| Crystal | Symmetry | Case | Method | Result |
|---|---|---|---|---|
| rhombohedral Co3SeSn2Te | #160 | -4.5% (10-10) biaxial strain | PET-OMat-S (machine-learned potential) | average volume per atom 17.0 A^3/atom |
| LaMgSi | I41md | - | DFT (LDA) | D_calc 4.391 g/cc; average nearest-neighbor distance 2.792 angstrom; a 4.335 angstrom; c-axis length 15.40 angstrom; mean Mg-site bond distance (CN = 3) 2.535 angstrom |